{"formula": "bare CoSi2(111), ending in a Si-Co-Si trilayer", "case": "MoO2Cl2 adsorbed on a full inhibitor layer of butanethiol (bound by BuSH → C4H9S* + H*; 3.6 per nm²), less one molecule per cell,, 1.10 nm² cell", "xc": "rev-vdW-DF2//r2SCAN+rVV10", "remark": "not checked against measurements", "energy of molecular adsorption, with negative values meaning bound [eV]": -1.97}
{"formula": "clean W(110)", "case": "MoCl5 adsorbed on a full inhibitor layer of butanethiol (bound by BuSH → C4H9S* + ½ H2; 6.1 per nm²), less one molecule per cell,, surface cell area 1.48 nm²", "xc": "optB88-vdW//r2SCAN+rVV10", "remark": "not checked against measurements; it binds more strongly between the inhibitors; the adsorbed precursor is ionized, so this holds only at about one per cell; the reference layer relaxed to a lower form", "energy of molecular adsorption, with negative values meaning bound [eV]": -2.05}